Computed values

Q: What does r2SCAN+rVV10 give for monoclinic SrS$_{4}$O$_{13}$ [No. 15]?
A: The net magnetization is 0.00 μ_B/atom.

Q: What does PBEsol give for orthorhombic Na$_{2}$PtH$_{3}$ (sodium platinum hydride) [No. 71]?
A: The net magnetization is 0.00 μ_B/atom.